Computed values

Tris(acetylacetonato)ruthenium adsorbed on a full inhibitor layer of (dimethylamino)trimethylsilane (bound by SiMe3(NMe2) + H* → SiC3H9* + C2H7N; 2.8 per nm²) on amorphous SiO2 with 4.1 OH per nm² (1.45 nm² cell) was studied in optB88-vdW//r2SCAN+rVV10 (remark: not checked against measurements; crowded by its periodic images; one patch of a glass that a learned potential made; the slab has a lower form), where its molecular adsorption energy (negative if bound) equals -1.24 eV.